Simulation summary

tungsten thermal ALD on W(110), precursor W(CH3)6, second reactant O2, third reactant CH3OH (doses: 10 Pa for 2 s then 100 Pa for 10 s then 100 Pa for 10 s, with 5 s purges) was studied in a mean-field microkinetic model on RPBE//rev-vdW-DF2 (worse than guessing on published processes) (remark: this model missed its lab check; the model has no sink for the precursor's carbon, so any that stays limits growth; saturation is unsure, as dense layers rebuild the surface; no growth of W, with solid W17O47 favoured; that may be false, as this functional puts deposition too far uphill), where its net number of W atoms deposited per unit area per cycle at 100 °C equals 0.00 atoms/nm² and its net number of W atoms deposited per unit area per cycle at 200 °C equals 0.00 atoms/nm².